Relaxed structures from a DFT study of Si on C's site near the interface of nitrided SiO2 on the polar faces of 4H-SiC

They can include metastable forms and reference structures, such as a clean host or a free molecule. Learned potentials proposed many of the starting structures, and made any amorphous part.

A periodic cell (C165H6N26O124Si245, charge -1, net moment 1 μB), relaxed in HSE06:
566
Lattice="10.6704 11.089 0 -11.524 11.089 0 -0.4669 -0.38 26.8402" pbc="T T T"
Si -5.173 17.614 0.444
C -3.531 11.757 0.57
C 7.568 11.813 0.568
C 3.229 7.321 0.707
C 0.178 7.952 0.695
C -9.499 13.14 0.732
C 1.607 13.156 0.738
C 2.866 18.379 0.718
C -0.216 19.034 0.7
C -0.962 2.945 0.832
C -4.761 6.519 0.776
C -1.383 14.016 0.831
C 1.207 5.063 0.887
N -2.727 8.776 0.917
N 8.445 8.867 0.922
N -5.69 9.558 0.905
N 5.379 9.684 0.899
N -0.556 10.97 0.929
N 10.567 10.995 0.934
C 0.818 16.143 0.893
N -1.852 5.823 1.037
N -8.641 10.245 0.972
N 2.436 10.269 0.968
N -6.518 12.442 0.966
N 4.574 12.51 0.961
N -4.404 14.612 1.013
N 6.673 14.708 1.002
N -7.39 15.306 1.006
N 3.777 15.385 1.008
N -2.183 16.889 1.048
Si -6.067 7.851 1.316
Si 4.91 8.017 1.311
Si 1.952 8.569 1.339
Si -1.063 9.289 1.32
Si -3.992 9.99 1.287
Si 7.113 10.042 1.282
Si -1.797 12.213 1.34
Si 9.307 12.236 1.339
Si -1.432 20.417 1.339
Si 0.77 3.335 1.449
Si 2.936 5.514 1.444
Si -3.053 7.073 1.431
Si -6.958 10.745 1.403
Si 4.116 10.823 1.404
Si -9.935 11.415 1.391
Si 1.144 11.423 1.39
Si -4.83 12.938 1.391
Si 6.261 13.009 1.38
Si -7.789 13.633 1.407
Si 3.328 13.7 1.4
Si -3.298 18.229 1.435
Si 1.571 19.639 1.352
Si -2.32 4.136 1.465
Si -0.166 6.252 1.49
Si 0.349 14.422 1.451
Si -2.733 15.209 1.466
Si -5.726 15.711 1.471
Si 5.423 15.873 1.467
Si 2.534 16.608 1.459
Si -0.529 17.331 1.503
C -6.101 7.769 3.226
C 4.992 7.795 3.218
C 1.99 8.503 3.238
C -0.972 9.238 3.229
C -3.966 10.024 3.213
C 7.132 10.041 3.204
C -1.841 12.222 3.239
C 9.263 12.226 3.238
C -1.381 20.337 3.245
C 0.752 3.334 3.314
C -2.262 4.09 3.326
C 2.884 5.566 3.308
C -0.118 6.29 3.338
C -3.118 7.056 3.303
C -6.952 10.724 3.285
C 4.132 10.753 3.283
C -9.936 11.471 3.278
C 1.148 11.477 3.276
C -4.813 12.927 3.279
C 6.286 12.951 3.267
C -7.81 13.665 3.296
C 3.285 13.691 3.29
C 0.322 14.426 3.317
C -2.688 15.175 3.325
C -5.672 15.894 3.329
C 5.434 15.919 3.33
C 2.463 16.658 3.323
C -3.517 18.157 3.3
C 1.569 19.588 3.251
C -0.526 17.381 3.352
Si 0.306 1.604 3.903
Si 2.461 3.827 3.926
Si -0.547 4.562 3.936
Si -3.535 5.329 3.94
Si 4.587 6.066 3.901
Si 1.592 6.791 3.914
Si -1.407 7.538 3.919
Si -4.397 8.295 3.878
Si 6.707 8.305 3.858
Si -7.384 9 3.884
Si 3.703 9.02 3.88
Si 0.719 9.743 3.885
Si -2.259 10.485 3.861
Si 8.845 10.49 3.862
Si -5.247 11.216 3.907
Si 5.846 11.236 3.894
Si -8.232 11.95 3.918
Si 2.855 11.971 3.914
Si -0.131 12.697 3.903
Si -3.117 13.438 3.907
Si 7.985 13.443 3.903
Si -6.099 14.161 3.929
Si 5 14.18 3.918
Si 2.029 14.925 3.932
Si -0.972 15.653 3.94
Si -3.964 16.42 3.917
Si 4.161 17.151 3.927
Si 1.177 17.88 3.933
Si -1.815 18.635 3.932
Si 0.305 20.833 3.896
C 0.303 1.606 5.794
C 2.451 3.833 5.81
C -0.545 4.568 5.815
C -3.537 5.322 5.819
C 4.583 6.065 5.793
C 1.59 6.791 5.806
C -1.408 7.536 5.806
C -4.401 8.279 5.786
C 6.698 8.283 5.772
C -7.384 8.999 5.792
C 3.708 9.007 5.786
C 0.727 9.736 5.784
C -2.261 10.477 5.768
C 8.839 10.479 5.768
C -5.247 11.22 5.804
C 5.849 11.226 5.795
C -8.231 11.957 5.81
C 2.86 11.966 5.806
C -0.128 12.697 5.794
C -3.112 13.438 5.799
C 7.987 13.438 5.797
C -6.091 14.174 5.811
C 5.007 14.181 5.806
C 2.02 14.925 5.815
C -0.974 15.658 5.818
C -3.966 16.415 5.804
C 4.157 17.15 5.812
C 1.167 17.88 5.82
C -1.828 18.627 5.813
C 0.307 20.824 5.793
Si 0.739 3.334 6.414
Si -2.261 4.082 6.411
Si 2.88 5.564 6.413
Si -0.125 6.303 6.412
Si -3.116 7.047 6.425
Si -6.1 7.781 6.427
Si 4.997 7.785 6.413
Si 2.008 8.513 6.426
Si -0.979 9.257 6.416
Si -3.966 9.993 6.415
Si 7.13 9.997 6.408
Si -6.954 10.723 6.424
Si 4.14 10.731 6.418
Si -9.94 11.457 6.409
Si 1.153 11.459 6.405
Si -1.834 12.197 6.4
Si 9.265 12.197 6.399
Si -4.815 12.943 6.427
Si 6.282 12.947 6.422
Si -7.795 13.685 6.42
Si 3.301 13.69 6.42
Si 0.31 14.424 6.416
Si -2.691 15.174 6.407
Si -5.67 15.913 6.418
Si 5.428 15.91 6.43
Si 2.453 16.651 6.426
Si -0.55 17.392 6.419
Si -3.543 18.139 6.416
Si 1.585 19.601 6.435
Si -1.402 20.348 6.419
C -1.406 1.102 8.28
C 0.738 3.336 8.297
C -2.267 4.087 8.285
C -5.247 4.819 8.319
C 2.881 5.563 8.295
C -0.131 6.308 8.291
C -3.113 7.043 8.319
C -6.102 7.775 8.319
C 4.994 7.777 8.31
C -9.089 8.51 8.332
C 2.007 8.511 8.326
C -0.976 9.259 8.311
C -3.968 9.992 8.31
C 7.128 9.993 8.305
C -6.956 10.724 8.321
C 4.141 10.727 8.316
C -9.938 11.453 8.289
C 1.158 11.452 8.286
C -1.833 12.191 8.28
C -4.816 12.949 8.316
C 6.281 12.95 8.314
C -7.79 13.691 8.298
C 3.308 13.692 8.299
C 0.311 14.425 8.299
C -2.697 15.178 8.282
C -5.674 15.911 8.311
C 2.455 16.65 8.304
C -0.557 17.397 8.296
C -3.542 18.134 8.313
C -1.403 20.349 8.314
Si -1.003 2.836 8.866
Si -3.963 3.591 8.937
Si 1.167 5.096 8.887
Si -1.826 5.803 8.932
Si -4.822 6.544 8.946
Si -2.682 8.77 8.941
Si -5.674 9.492 8.949
Si 5.422 9.494 8.944
Si -11.639 10.983 8.937
Si -0.542 10.982 8.935
Si -3.535 11.716 8.935
Si 7.562 11.716 8.934
Si -6.525 12.453 8.94
Si 4.572 12.454 8.94
Si -9.487 13.166 8.889
Si 1.61 13.166 8.888
Si -1.431 13.926 8.864
Si -4.392 14.682 8.933
Si -7.377 15.416 8.945
Si 0.739 16.184 8.892
Si -2.255 16.893 8.93
Si -5.25 17.635 8.94
Si -3.11 19.86 8.938
Si -7.806 7.277 8.96
Si 3.291 7.279 8.953
Si 0.294 8.021 8.951
Si -8.666 10.234 8.958
Si 2.431 10.234 8.954
Si 3.72 15.414 8.951
Si -0.133 19.11 8.954
C -1.011 2.834 10.715
C 1.168 5.108 10.749
C -9.477 13.155 10.748
C 1.621 13.154 10.748
C -1.438 13.923 10.713
C -3.956 3.596 10.832
C -1.823 5.799 10.835
C -4.819 6.543 10.841
C -2.68 8.778 10.834
C -5.681 9.482 10.848
C 5.415 9.483 10.846
C -11.632 10.992 10.841
C -0.534 10.991 10.84
C -3.534 11.721 10.831
C 7.563 11.721 10.832
C -6.53 12.454 10.833
C 4.567 12.453 10.836
C -4.384 14.687 10.828
C 0.741 16.196 10.751
C -2.251 16.889 10.832
C -5.247 17.634 10.838
C -3.108 19.868 10.833
C -7.815 7.268 10.865
C 3.281 7.27 10.861
C 0.281 8.017 10.86
C -8.673 10.228 10.867
C 2.424 10.228 10.866
C -7.375 15.418 10.855
C 3.723 15.416 10.859
C -0.147 19.106 10.862
Si 0.733 3.335 11.138
Si 0.307 14.422 11.138
Si -1.387 1.143 11.434
Si -2.23 4.063 11.436
Si -3.104 7.047 11.432
Si -3.975 9.998 11.45
Si -1.814 12.232 11.432
Si -4.822 12.962 11.433
Si 6.275 12.961 11.438
Si -2.657 15.152 11.431
Si -3.532 18.136 11.431
Si -5.23 4.821 11.476
Si 2.846 5.541 11.485
Si -0.119 6.276 11.485
Si -6.109 7.749 11.49
Si 4.987 7.751 11.489
Si -9.111 8.494 11.482
Si 1.986 8.494 11.483
Si -0.978 9.28 11.472
Si 7.12 9.999 11.45
Si -6.956 10.725 11.455
Si 4.141 10.725 11.459
Si -9.934 11.484 11.499
Si 1.165 11.483 11.5
Si -7.818 13.69 11.455
Si 3.279 13.688 11.46
Si -5.657 15.911 11.473
Si 2.42 16.628 11.487
Si -0.547 17.364 11.484
Si -1.405 20.37 11.473
C 0.733 3.329 12.862
C 0.308 14.416 12.862
C -1.369 1.172 13.333
C -3.097 7.059 13.296
C -3.986 10.008 13.335
C 7.109 10.009 13.337
C -6.959 10.711 13.343
C -1.796 12.26 13.331
C -4.839 12.974 13.302
C 6.257 12.974 13.307
C -2.619 15.138 13.349
C -3.523 18.148 13.296
C -2.193 4.05 13.355
C -5.191 4.831 13.391
C 2.823 5.502 13.423
C -0.128 6.252 13.44
C -6.127 7.719 13.411
C 4.968 7.72 13.412
C -9.128 8.484 13.366
C 1.966 8.484 13.369
C -0.985 9.314 13.382
C 4.136 10.711 13.35
C -7.836 13.703 13.363
C 3.262 13.701 13.368
C -5.616 15.921 13.389
C 2.398 16.589 13.422
C -0.554 17.339 13.436
C -1.411 20.402 13.383
C -9.933 11.506 13.485
C 1.165 11.506 13.489
Si 0.359 1.841 13.885
Si -2.69 2.358 13.921
Si 2.211 3.736 13.875
Si -0.373 4.382 13.89
Si -3.433 5.332 13.917
Si -1.42 7.584 13.95
Si -7.411 8.982 13.918
Si 3.682 8.981 13.924
Si -2.295 10.556 13.939
Si 8.802 10.555 13.941
Si -5.267 11.249 13.931
Si 5.828 11.251 13.939
Si -0.068 12.929 13.885
Si -3.117 13.447 13.915
Si 1.784 14.824 13.877
Si -0.799 15.47 13.887
Si -3.856 16.421 13.916
Si -1.844 18.671 13.949
Si -6.546 5.96 14.048
Si 4.551 5.959 14.047
Si -4.397 8.264 13.962
Si 6.7 8.263 13.963
Si -8.19 11.978 13.988
Si 2.908 11.978 14
Si -6.102 14.216 13.978
Si 4.995 14.217 13.985
Si 1.565 6.733 14.077
Si -10.377 9.743 14.059
Si 0.717 9.744 14.061
Si 1.141 17.821 14.07
C 0.736 3.3 15.175
C 0.307 14.389 15.175
H -4.383 8.261 15.442
H 6.716 8.258 15.443
O -3.148 5.461 15.531
O -7.605 8.941 15.54
O 3.48 8.938 15.547
O -3.553 16.542 15.528
O -2.71 2.191 15.56
O -2.548 10.744 15.574
O 8.546 10.741 15.575
O -7.887 12.056 15.609
O 3.213 12.062 15.623
O -3.137 13.283 15.554
O 4.542 5.667 15.686
N -1.597 7.785 15.662
N -5.222 11.499 15.673
N 5.871 11.504 15.682
N -6.149 14.189 15.74
N 4.947 14.196 15.748
O 4.117 16.761 15.689
N -2.006 18.865 15.663
N 0.731 9.431 15.807
N 1.211 17.884 15.846
N 0.319 20.515 15.804
N 1.626 6.8 15.858
Si -3.605 11.849 16.18
Si 7.491 11.846 16.184
H 0.721 3.272 16.263
Si -8.959 8.435 16.272
Si 2.123 8.442 16.283
Si -6.469 12.548 16.265
Si 4.629 12.558 16.284
H 0.291 14.361 16.262
Si -2.118 6.331 16.422
Si -2.525 17.411 16.423
O -0.749 5.454 16.688
Si -0.624 8.784 16.688
Si -6.514 15.577 16.72
Si 4.584 15.586 16.728
O -1.155 16.536 16.7
Si -1.029 19.86 16.687
Si 0.598 6.265 17.166
Si 0.201 17.344 17.163
O -4.983 5.19 17.705
O -2.886 6.782 17.741
O 0.022 7.691 17.712
O -5.409 16.27 17.695
O -3.308 17.868 17.731
O -0.38 18.768 17.71
O -8.499 8.422 17.799
O 2.574 8.452 17.812
O -1.322 9.7 17.824
O -3.619 11.972 17.759
O 7.479 11.956 17.764
O -7.6 15.004 17.823
O 3.503 15.018 17.839
O -1.72 20.782 17.818
O -6.636 12.579 17.875
O 4.477 12.606 17.9
Si -4.235 6.367 18.514
Si -4.646 17.433 18.51
O 1.13 5.663 18.597
O 0.781 16.745 18.578
O -5.151 7.693 18.683
O 5.968 7.668 18.716
Si -7.54 13.646 18.717
O 0.239 0.677 18.843
O -0.135 11.744 18.814
Si 3.574 13.672 18.751
O -9.031 13.069 18.924
O 2.09 13.076 18.954
Si -1.082 10.483 19.211
Si -1.52 21.556 19.215
Si -8.642 8.86 19.329
O 5.999 10.338 19.302
O -9.071 10.417 19.328
O -5.065 10.351 19.307
Si -3.902 11.484 19.262
Si 7.182 11.453 19.259
Si 2.461 8.857 19.354
O 2.082 10.427 19.4
Si -9.826 11.832 19.549
Si 1.297 11.834 19.569
Si 5.53 8.838 19.748
Si -5.574 8.858 19.728
O 8.544 10.777 19.75
O -2.521 10.857 19.766
O -3.682 5.839 19.929
O -4.069 16.867 19.9
Si 0.644 6.394 20.004
O -7.165 8.813 19.967
O 3.939 8.751 19.985
O -1.353 17.225 20.009
Si 0.276 17.45 19.994
O -0.994 6.242 20.099
O 1.412 7.843 20.072
O -4.112 12.825 20.133
O 6.997 12.793 20.136
O 1.005 18.92 20.063
O -6.891 13.805 20.173
O 4.19 13.864 20.223
O -0.382 9.839 20.562
O -0.811 20.92 20.566
Si -2.315 5.518 20.732
Si -2.69 16.6 20.701
O -2.189 3.889 20.79
O -2.64 14.98 20.915
O -4.902 8.47 21.135
O 6.224 8.498 21.158
O -10.095 11.96 21.153
O 0.977 11.981 21.162
Si -3.179 2.711 21.313
O 1.126 5.671 21.37
Si -3.65 13.788 21.361
O 0.742 16.769 21.393
Si -6.442 13.606 21.705
Si 4.701 13.699 21.744
Si -10.889 10.7 21.828
Si 0.199 10.707 21.83
O -5.05 14.416 21.909
O 6.119 14.474 21.867
O 7.606 10.492 22.141
O -2.824 17.347 22.113
O -2.547 6.059 22.226
O -3.484 10.406 22.155
O -6.082 12.087 22.155
O 5.017 12.169 22.186
O -2.433 1.885 22.492
Si -4.479 9.193 22.498
Si 6.648 9.256 22.504
O -2.922 12.915 22.515
O -7.68 14.036 22.631
O -0.569 0.094 22.764
O -9.843 9.936 22.799
O 1.254 9.947 22.796
O -1.01 11.169 22.768
O 3.571 14.216 22.756
Si 1.21 5.747 22.976
Si -2.569 11.414 23.012
Si 8.548 11.468 23.004
Si 0.852 16.864 23.001
O -5.143 16.927 23.245
O -5.748 9.78 23.295
O 5.372 9.834 23.294
O 1.739 4.305 23.439
O -3.727 8.129 23.4
O 7.456 8.231 23.414
Si -3.743 17.75 23.356
Si -3.377 6.573 23.493
O 2.241 6.88 23.459
O 1.407 15.445 23.503
O 1.902 17.996 23.464
Si -6.227 11.29 23.56
Si 4.872 11.337 23.568
O -4.724 5.701 23.687
O -0.163 6.085 23.739
O -0.522 17.186 23.77
Si 3.104 3.602 23.897
O -7.784 11.276 23.898
O 3.312 11.287 23.889
Si 2.752 14.751 24.032
Si -9.071 10.359 24.168
Si 2.033 10.36 24.164
O 4.176 4.687 24.421
Si 5.27 5.863 24.409
O 4.543 7.311 24.427
O -2.913 11.081 24.572
O 8.188 11.137 24.561
O -6.533 7.319 24.694
Si 2.971 7.503 24.747
O -2.926 17.526 24.715
Si -5.824 5.868 24.849
O -2.489 6.515 24.821
Si -8.128 7.516 24.808
O -5.374 11.944 24.789
O 5.715 11.982 24.808
O 3.748 15.779 24.782
O -8.574 9.043 24.932
O 2.537 9.032 24.907
O -8.901 13.652 25.041
Si -1 6.043 25.124
O -10.013 11.24 25.126
O 1.095 11.228 25.138
O 2.213 13.629 25.062
Si -1.432 17.116 25.11
O -0.056 2.167 25.236
O -0.475 13.242 25.234
O -2.821 2.381 25.377
O -3.238 13.425 25.378
O -1.123 4.47 25.506
Si -3.918 11.932 25.539
Si 7.179 11.973 25.538
O -1.545 15.54 25.495
Si 1.425 1.666 25.696
Si 1.004 12.746 25.703
O -5.388 16.837 25.741
Si -1.36 2.914 25.862
Si -1.783 13.983 25.858
O 2.654 6.707 26.127
O -0.302 7.139 26.136
O -0.794 18.233 26.141
O -5.008 5.878 26.231
O 2.102 17.803 26.153
H 0.779 4.687 26.638
H 0.381 15.78 26.644
